DFT results

According to DFT-PBEsol, the (001) surface of VW2Si6 (C222) (12.9 Å film) has a theoretical band gap of 0.00 eV.